Relaxed structures from a DFT study of the N vacancy at the perfect screw dislocation in BN (F-43m)

They can include metastable forms and reference structures, such as a clean host or a free molecule. Learned potentials proposed many of the starting structures, and made any amorphous part.

The defect in the dipole's cell (B288N287, charge +3, net moment 2 μB), relaxed in r2SCAN:
575
Lattice="13.5706 -12.5353 1.2763 13.1723 12.5353 -1.2763 0 0 10.2107" pbc="T T T"
B 9.371 6.496 -0.495
N 9.369 8.05 -0.485
N 10.877 3.887 -0.353
B 18.25 6.564 -0.398
B 10.85 8.571 -0.376
B 12.351 4.424 -0.307
B 16.774 4.478 -0.289
N 12.341 5.987 -0.342
N 16.776 6.035 -0.332
B 13.814 6.524 -0.312
N 13.808 8.088 -0.299
B 15.279 8.625 -0.286
N 10.845 10.133 -0.315
N 18.296 1.881 -0.164
B 15.328 2.372 -0.159
N 15.314 3.935 -0.248
N 15.265 10.192 -0.22
B 12.313 10.673 -0.222
N 13.878 1.825 -0.135
N 12.479 -0.29 0.042
B 9.522 0.205 0.013
B 2.747 0.287 -0.006
B 13.921 0.257 0.001
B 18.297 0.326 -0.003
N 16.881 -0.234 0.059
N 2.715 1.853 0.138
B 16.927 -1.811 0.211
B 7.035 0.4 0.236
B 4.159 2.403 0.231
N 11.046 -2.402 0.26
N 8.157 -0.388 0.255
N 4.16 3.954 0.327
B 5.635 4.476 0.448
N 9.57 -4.489 0.467
B 19.943 -3.913 0.504
N 19.946 -2.336 0.458
B 8.078 -1.874 0.494
N 7.133 1.86 0.505
B 22.179 2.238 0.607
N 22.049 3.841 0.595
B 7.127 6.528 0.594
B 21.45 -1.89 0.733
B 6.566 -3.899 0.783
N 6.57 -2.333 0.818
B 8.653 2.336 0.793
N 8.64 3.891 0.76
N 10.117 5.973 0.832
N 19.002 6.033 0.839
N 5.08 -4.413 0.881
N 21.549 -0.387 0.932
N 20.578 1.848 0.919
B 10.128 4.413 0.861
B 18.992 4.487 0.885
B 11.597 6.501 0.907
N 11.591 8.064 0.92
N 13.1 3.908 1.007
N 17.526 3.956 0.984
B 14.565 4.45 1.009
N 14.559 6.012 0.972
B 16.029 6.551 0.956
N 16.026 8.113 0.966
B 13.064 8.599 0.98
N 13.052 10.164 1.044
B 3.551 -1.805 1.069
B 22.941 0.119 1.062
B 20.43 0.386 1.11
N 11.664 1.798 1.089
N 16.085 1.853 1.147
B 13.121 2.343 1.093
B 17.527 2.404 1.085
B 14.512 10.706 1.09
N 25.861 -0.293 1.173
N 3.502 -0.232 1.229
B 0.564 0.253 1.241
N 14.677 -0.261 1.319
B 11.726 0.228 1.274
B 4.918 0.331 1.318
B 16.116 0.286 1.284
N 11.884 -10.74 1.388
B 13.352 -10.192 1.416
B 14.712 -1.831 1.444
N 10.292 -0.32 1.351
N 19.096 -0.212 1.36
N 13.307 -8.63 1.53
B 14.777 -8.086 1.542
N 13.254 -2.374 1.476
B 10.303 -1.883 1.533
N 4.908 1.881 1.508
N 14.764 -6.526 1.579
B 11.802 -6.036 1.632
B 16.239 -5.99 1.605
N 11.795 -4.478 1.608
N 16.233 -4.427 1.588
B 13.268 -3.938 1.552
B 17.707 -3.901 1.631
N 17.696 -2.327 1.56
B 19.164 -1.809 1.602
B 10.334 -8.124 1.695
N 10.319 -6.571 1.718
N 8.833 -2.421 1.711
B 6.359 2.416 1.694
N 19.211 -6.51 1.75
B 8.824 -3.958 1.788
N 6.388 3.944 1.775
N 20.698 -4.447 1.859
B 7.883 4.438 1.946
N 7.881 5.993 1.938
B 7.317 -5.996 1.992
N 7.323 -4.443 1.98
B 22.194 -3.962 2.022
B 21.239 4.436 1.956
N 22.2 -2.417 2.07
N 19.752 3.946 2.12
B 9.371 6.499 2.059
B 18.25 6.563 2.149
N 9.367 8.055 2.068
B 4.329 -3.893 2.207
B 23.671 -1.888 2.217
B 5.784 -1.796 2.242
N 9.431 1.776 2.234
B 19.739 2.424 2.231
N 10.877 3.888 2.2
B 12.351 4.424 2.245
N 12.341 5.988 2.211
N 16.776 6.034 2.218
B 13.813 6.525 2.241
B 10.846 8.581 2.175
N 10.837 10.15 2.234
N 4.316 -2.322 2.274
N 23.667 -0.292 2.334
B 10.901 2.321 2.286
N 15.313 3.934 2.303
B 16.773 4.477 2.259
N 13.807 8.089 2.254
B 15.278 8.626 2.267
N 15.263 10.193 2.333
B 12.305 10.682 2.33
N 13.878 1.825 2.416
N 18.292 1.878 2.37
B 15.327 2.371 2.39
N 1.306 -0.261 2.489
N 5.704 -0.204 2.511
B 25.117 0.224 2.466
B 2.746 0.287 2.548
B 18.297 0.325 2.544
N 12.478 -0.29 2.594
N 16.881 -0.235 2.609
B 9.521 0.205 2.565
B 13.921 0.257 2.552
N 14.095 -10.711 2.655
B 11.194 -10.206 2.687
B 15.543 -10.165 2.71
B 12.507 -1.858 2.73
N 2.714 1.853 2.692
N 15.52 -8.602 2.807
B 12.567 -8.115 2.846
N 14.012 -4.452 2.838
B 15.483 -3.914 2.833
N 11.046 -2.402 2.812
N 15.468 -2.347 2.761
B 16.927 -1.811 2.762
N 8.157 -0.388 2.806
B 7.035 0.399 2.789
B 4.158 2.403 2.785
N 11.071 -8.673 2.886
B 16.986 -8.063 2.867
N 12.542 -6.557 2.882
N 16.983 -6.506 2.903
B 14.022 -6.014 2.858
B 11.052 -3.961 2.898
N 4.16 3.954 2.88
B 9.57 -6.04 3.046
B 18.462 -5.984 2.98
N 9.57 -4.491 3.019
N 18.459 -4.421 2.963
N 19.941 -2.335 3.01
B 8.078 -1.875 3.045
B 5.635 4.476 3.001
B 19.942 -3.911 3.058
N 7.132 1.86 3.058
B 7.127 6.53 3.147
N 8.075 -6.55 3.196
N 21.97 3.928 3.184
B 6.566 -3.9 3.332
B 21.442 -1.872 3.284
B 8.653 2.336 3.346
N 8.64 3.892 3.313
N 5.081 -4.414 3.431
N 6.57 -2.334 3.369
B 21.861 2.469 3.416
B 10.128 4.413 3.414
B 18.984 4.491 3.432
N 10.116 5.975 3.384
N 18.999 6.034 3.386
N 21.522 -0.374 3.463
N 20.463 1.897 3.515
N 17.522 3.956 3.532
N 14.559 6.013 3.524
B 11.596 6.505 3.459
B 16.029 6.551 3.507
N 11.589 8.069 3.471
N 16.026 8.113 3.518
B 13.062 8.602 3.532
B 3.55 -1.805 3.621
B 22.909 0.21 3.632
N 11.664 1.798 3.641
B 13.121 2.343 3.645
B 17.52 2.404 3.63
N 13.1 3.908 3.559
B 14.564 4.45 3.56
N 13.047 10.168 3.596
B 14.509 10.708 3.643
N 25.849 -0.288 3.724
B 20.411 0.397 3.673
N 22.927 1.709 3.75
N 16.081 1.852 3.695
N 3.5 -0.232 3.783
B 11.726 0.228 3.827
B 0.553 0.256 3.795
B 16.113 0.285 3.834
N 11.889 -10.745 3.898
N 10.292 -0.32 3.904
N 14.676 -0.262 3.871
N 19.082 -0.207 3.917
B 4.917 0.331 3.871
B 13.351 -10.194 3.958
N 13.253 -2.374 4.029
B 14.711 -1.831 3.996
N 13.305 -8.632 4.081
B 14.776 -8.087 4.096
N 14.764 -6.527 4.131
N 16.232 -4.427 4.141
B 13.267 -3.939 4.105
N 17.693 -2.327 4.112
B 10.303 -1.883 4.085
N 4.906 1.881 4.061
B 11.799 -6.038 4.185
B 16.238 -5.991 4.158
N 11.793 -4.479 4.16
B 17.706 -3.901 4.184
B 19.159 -1.807 4.154
B 6.358 2.416 4.248
B 10.317 -8.126 4.263
N 10.313 -6.572 4.269
N 19.21 -6.51 4.303
B 8.824 -3.958 4.339
N 8.833 -2.421 4.263
N 6.387 3.944 4.328
N 20.696 -4.444 4.412
B 7.313 -5.993 4.539
N 7.322 -4.443 4.528
B 7.883 4.438 4.498
B 21.201 4.491 4.53
N 7.881 5.993 4.491
B 22.191 -3.954 4.574
N 22.194 -2.406 4.623
B 9.37 6.501 4.61
N 9.366 8.057 4.62
N 19.726 3.97 4.686
B 18.248 6.565 4.703
B 10.845 8.583 4.729
B 4.329 -3.893 4.758
N 4.316 -2.322 4.826
B 23.666 -1.87 4.781
B 5.784 -1.796 4.794
N 9.431 1.776 4.787
B 10.902 2.321 4.839
B 19.683 2.444 4.797
N 10.877 3.888 4.752
B 12.351 4.424 4.797
B 16.77 4.478 4.811
N 12.341 5.988 4.763
N 16.775 6.034 4.77
B 13.814 6.525 4.792
N 13.807 8.09 4.805
B 15.278 8.626 4.819
N 10.837 10.146 4.794
N 23.659 -0.315 4.912
N 18.264 1.884 4.931
B 15.324 2.371 4.942
N 15.312 3.934 4.855
N 15.263 10.193 4.885
B 12.302 10.682 4.885
N 1.3 -0.259 5.042
B 25.098 0.227 5.029
N 13.876 1.825 4.968
N 12.478 -0.29 5.146
N 5.703 -0.204 5.064
B 9.521 0.205 5.118
B 2.741 0.288 5.101
B 13.919 0.256 5.104
B 18.284 0.326 5.099
N 14.083 -10.712 5.207
B 11.125 -10.23 5.233
N 16.872 -0.235 5.162
N 2.708 1.853 5.246
B 15.535 -10.166 5.264
N 15.466 -2.347 5.314
B 12.507 -1.858 5.283
B 16.923 -1.811 5.315
B 7.034 0.399 5.341
B 4.155 2.403 5.338
N 11.069 -8.662 5.44
N 15.517 -8.603 5.36
B 12.553 -8.116 5.4
B 16.984 -8.063 5.42
N 12.541 -6.555 5.434
B 14.019 -6.015 5.41
N 14.011 -4.452 5.39
B 15.482 -3.915 5.386
N 11.046 -2.401 5.365
N 8.157 -0.387 5.359
N 4.159 3.953 5.433
N 16.982 -6.506 5.455
B 18.461 -5.984 5.532
N 18.458 -4.421 5.516
B 11.052 -3.96 5.45
B 9.566 -6.032 5.602
N 9.569 -4.487 5.572
B 19.941 -3.909 5.61
N 19.938 -2.333 5.563
B 8.078 -1.874 5.598
N 7.132 1.86 5.61
B 5.634 4.476 5.554
N 21.963 3.933 5.726
B 7.127 6.53 5.699
N 8.06 -6.52 5.763
B 21.438 -1.866 5.838
B 6.565 -3.898 5.885
N 6.57 -2.333 5.921
B 8.653 2.336 5.898
N 8.64 3.891 5.865
N 10.117 5.974 5.936
N 18.994 6.044 5.945
N 5.08 -4.413 5.983
N 21.514 -0.367 6.035
B 21.846 2.477 5.977
B 10.128 4.413 5.966
B 18.973 4.503 5.991
B 11.597 6.503 6.011
N 11.591 8.065 6.023
N 20.447 1.904 6.054
N 13.101 3.908 6.112
N 17.515 3.961 6.089
B 14.565 4.45 6.114
N 14.56 6.012 6.077
B 16.029 6.551 6.061
N 16.027 8.113 6.071
B 13.063 8.6 6.084
N 13.05 10.166 6.149
B 3.55 -1.805 6.173
B 22.9 0.21 6.218
B 20.399 0.403 6.215
N 11.665 1.798 6.194
B 13.122 2.343 6.198
B 17.506 2.408 6.187
B 14.511 10.707 6.195
N 25.844 -0.286 6.285
N 3.5 -0.232 6.334
N 16.074 1.853 6.251
N 14.673 -0.262 6.424
B 11.726 0.228 6.38
B 0.548 0.257 6.35
B 4.916 0.331 6.423
B 16.109 0.285 6.388
N 11.878 -10.743 6.47
B 13.328 -10.197 6.517
B 14.71 -1.832 6.549
N 10.292 -0.319 6.456
N 19.073 -0.204 6.465
N 22.889 1.726 6.451
N 13.3 -8.631 6.635
B 14.771 -8.089 6.648
N 13.253 -2.374 6.582
B 10.303 -1.882 6.638
N 4.906 1.881 6.613
N 14.762 -6.527 6.684
B 11.8 -6.036 6.737
B 16.237 -5.991 6.711
N 11.793 -4.478 6.713
N 16.231 -4.428 6.693
B 13.267 -3.938 6.658
B 17.705 -3.902 6.736
N 17.691 -2.327 6.665
B 19.156 -1.805 6.704
B 10.322 -8.123 6.808
N 10.31 -6.569 6.822
N 8.833 -2.419 6.816
B 6.358 2.416 6.8
N 19.21 -6.51 6.855
B 8.824 -3.954 6.894
N 6.387 3.943 6.88
N 20.697 -4.444 6.964
N 7.881 5.992 7.043
B 7.307 -5.978 7.099
N 7.319 -4.434 7.086
B 22.191 -3.954 7.126
B 7.883 4.438 7.051
B 21.2 4.495 7.082
N 22.195 -2.406 7.179
N 19.725 3.972 7.239
B 9.371 6.498 7.162
N 9.368 8.053 7.171
B 4.329 -3.892 7.312
B 23.666 -1.876 7.339
B 5.784 -1.796 7.348
N 9.432 1.776 7.339
B 19.676 2.445 7.345
N 10.878 3.887 7.305
B 12.351 4.424 7.35
N 12.342 5.987 7.315
N 16.775 6.035 7.326
B 13.814 6.524 7.346
B 18.248 6.567 7.26
B 10.849 8.574 7.279
N 10.845 10.135 7.344
N 4.317 -2.321 7.379
B 10.902 2.321 7.392
N 15.313 3.935 7.411
B 16.772 4.479 7.369
N 13.809 8.088 7.358
B 15.279 8.625 7.372
N 15.264 10.192 7.438
B 12.309 10.676 7.436
N 23.655 -0.31 7.49
N 13.878 1.825 7.523
N 18.261 1.886 7.484
B 15.325 2.372 7.499
N 1.302 -0.26 7.594
N 5.704 -0.204 7.616
B 25.097 0.228 7.59
N 12.478 -0.29 7.7
N 16.872 -0.235 7.716
B 9.522 0.205 7.671
B 2.743 0.287 7.652
B 13.92 0.257 7.659
B 18.281 0.327 7.651
N 14.074 -10.711 7.766
B 11.115 -10.225 7.815
B 15.529 -10.166 7.818
B 12.507 -1.857 7.836
N 2.709 1.853 7.797
N 15.515 -8.604 7.912
N 14.011 -4.452 7.943
B 15.482 -3.915 7.939
N 11.046 -2.401 7.918
N 15.466 -2.347 7.867
B 16.923 -1.811 7.868
N 8.157 -0.387 7.913
B 7.035 0.4 7.894
B 4.156 2.403 7.89
N 11.07 -8.656 7.994
B 12.554 -8.115 7.95
B 16.983 -8.064 7.972
N 12.541 -6.554 7.987
N 16.982 -6.507 8.008
B 14.02 -6.014 7.962
B 11.052 -3.959 8.003
N 4.159 3.953 7.985
B 18.461 -5.984 8.085
N 9.569 -4.486 8.125
N 18.459 -4.421 8.068
N 19.94 -2.334 8.116
B 5.634 4.476 8.106
B 9.568 -6.03 8.155
B 19.941 -3.911 8.162
B 8.078 -1.873 8.152
N 7.133 1.86 8.162
N 8.061 -6.518 8.316
N 21.978 3.921 8.253
B 7.127 6.528 8.251
B 6.565 -3.897 8.442
B 21.441 -1.872 8.395
B 21.861 2.459 8.446
N 8.64 3.891 8.418
N 5.08 -4.412 8.539
N 6.57 -2.332 8.476
B 8.653 2.336 8.451
B 10.128 4.412 8.519
B 18.987 4.495 8.55
N 10.117 5.972 8.489
N 19 6.039 8.502
N 21.521 -0.373 8.612
N 20.462 1.896 8.575
N 17.525 3.959 8.647
N 14.559 6.012 8.63
B 11.597 6.5 8.564
B 16.029 6.551 8.615
N 11.592 8.062 8.577
N 16.027 8.113 8.624
B 13.065 8.597 8.637
B 3.551 -1.805 8.726
N 11.665 1.798 8.747
B 17.522 2.408 8.747
N 13.1 3.908 8.665
B 14.565 4.45 8.668
N 13.053 10.163 8.701
B 14.514 10.705 8.747
N 25.853 -0.289 8.837
B 22.897 0.197 8.8
B 20.4 0.399 8.755
N 16.084 1.853 8.81
B 13.122 2.343 8.752
N 3.502 -0.232 8.886
B 11.727 0.228 8.933
B 0.558 0.255 8.9
B 16.114 0.286 8.943
N 10.292 -0.32 9.009
N 14.676 -0.261 8.978
N 19.078 -0.205 9.012
B 4.918 0.331 8.975
N 11.86 -10.739 9.052
B 13.325 -10.195 9.079
N 13.254 -2.373 9.135
B 14.712 -1.831 9.102
N 13.301 -8.63 9.188
B 14.772 -8.088 9.2
N 14.763 -6.527 9.236
N 16.232 -4.427 9.246
B 13.268 -3.938 9.21
N 17.693 -2.327 9.218
B 10.303 -1.882 9.192
N 22.829 1.761 9.203
N 4.908 1.881 9.165
B 11.802 -6.035 9.289
B 16.237 -5.991 9.263
N 11.794 -4.477 9.266
B 17.706 -3.902 9.289
B 19.158 -1.807 9.256
B 10.333 -8.121 9.353
N 10.313 -6.569 9.374
N 19.21 -6.511 9.408
B 8.824 -3.956 9.448
N 8.833 -2.42 9.369
B 6.359 2.416 9.352
N 6.387 3.943 9.433
N 20.698 -4.447 9.516
N 7.322 -4.439 9.642
B 7.883 4.437 9.604
B 21.238 4.449 9.645
N 7.881 5.991 9.596
B 7.313 -5.989 9.656
B 22.194 -3.964 9.678
N 22.203 -2.419 9.729
N 19.755 3.954 9.796
B 4.329 -3.892 9.866
N 4.317 -2.321 9.932
B 23.68 -1.905 9.882
B 5.784 -1.796 9.901
N 9.432 1.776 9.892
B 10.902 2.321 9.944
B 19.738 2.427 9.913
N 23.68 -0.336 10.026
N 1.307 -0.261 10.146
B 25.123 0.216 10.137
N 5.704 -0.204 10.169
N 14.082 -10.711 10.318
B 11.119 -10.213 10.4
B 15.536 -10.165 10.369
N 15.468 -2.346 10.42
B 12.507 -1.857 10.389
N 11.081 -8.653 10.546
N 15.518 -8.603 10.464
B 12.56 -8.112 10.501
B 16.985 -8.063 10.525
N 12.544 -6.552 10.539
B 14.021 -6.013 10.515
N 14.012 -4.451 10.496
B 15.484 -3.914 10.492
N 16.983 -6.506 10.56
B 18.462 -5.984 10.638
N 18.46 -4.421 10.621
B 11.052 -3.96 10.556
B 9.571 -6.036 10.709
N 8.075 -6.542 10.871
